N-incorporated SiO<sub>2</sub> on the polar surfaces of 4H-SiC, interstitial H (charge -1; 0.7 Å into the amorphous SiO2 from the interface at the C face (000-1) of 4H-SiC; nearest its centre are H at 0.0 Å, O at 1.0 Å and C at 1.6 Å) in a stack; PBEsol on HSE06 geometries (remark: atoms' shifts narrowly missed their lab check; one small model of the interface; the H stays a proton, with its electrons on the stack's own atoms); defect-induced O 1s core-level binding-energy shift without final-state effects, for an individual atom 3.0 Å from the defect centre -0.50 eV; defect-induced Si 2p core-level binding-energy shift without final-state effects, for an individual atom 3.0 Å from the defect centre -0.87 eV; defect-induced C 1s core-level binding-energy shift without final-state effects, for an individual atom 3.1 Å from the defect centre -0.53 eV; defect-induced N 1s core-level binding-energy shift without final-state effects, for an individual atom 3.2 Å from the defect centre -0.48 eV; defect-induced O 1s core-level binding-energy shift without final-state effects, for an individual atom 3.2 Å from the defect centre -0.63 eV; defect-induced C 1s core-level binding-energy shift without final-state effects, for an individual atom 3.3 Å from the defect centre -0.49 eV
amorphous HfO<sub>2</sub> film with TiN(001) top and bottom electrodes and 5.2 × 10¹⁴ cm⁻² of extra oxygen, Al on Hf's site (3.1 Å into the amorphous HfO2 from the electrode's outer plane; nearest its centre are Al at 0.0 Å, O at 1.8 Å and O at 1.8 Å) in a stack; PBEsol on r²SCAN geometries (remark: atoms' shifts narrowly missed their lab check; one small model of the interface; the stack has a lower, rebuilt form; includes a wider rearrangement of the stack); initial-state ΔBE(O 1s) due to the defect (single atom, lower ΔBE of 2 site types 3.4 Å from defect center) -0.14 eV; initial-state ΔBE(O 1s) due to the defect (single atom, higher ΔBE of 2 site types 3.4 Å from defect center) 0.03 eV; initial-state ΔBE(Ti 2p) due to the defect (single atom, lower ΔBE of 2 site types 3.4 Å from defect center) -0.06 eV; initial-state ΔBE(Ti 2p) due to the defect (single atom, higher ΔBE of 2 site types 3.4 Å from defect center) 0.00 eV; defect-induced O 1s core-level binding-energy shift without final-state effects, for an individual atom 3.5 Å from the defect centre -0.25 eV; defect-induced N 1s core-level binding-energy shift without final-state effects, for an individual atom 3.5 Å from the defect centre -0.22 eV
SiO2 on Si(111), interstitial H (charge +1; 1.2 Å into the amorphous SiO2 from the interface; nearest its centre are H at 0.0 Å, O at 1.0 Å and Si at 2.3 Å) in a stack; PBEsol on HSE06 geometries (remark: atoms' shifts narrowly missed their lab check; one small model of the interface; a lower structure may be missing); defect-induced O 1s core-level binding-energy shift without final-state effects, for an individual atom 1.0 Å from the defect centre 3.03 eV; defect-induced Si 2p core-level binding-energy shift without final-state effects, for an individual atom 2.3 Å from the defect centre 1.39 eV; defect-induced Si 2p core-level binding-energy shift without final-state effects, for an individual atom 2.4 Å from the defect centre 0.96 eV; initial-state ΔBE(O 1s) due to the defect (single atom, lower ΔBE of 2 site types 2.4 Å from defect center) 0.70 eV; initial-state ΔBE(O 1s) due to the defect (single atom, higher ΔBE of 2 site types 2.4 Å from defect center) 1.10 eV; defect-induced Si 2p core-level binding-energy shift without final-state effects, for an individual atom 3.0 Å from the defect centre 0.52 eV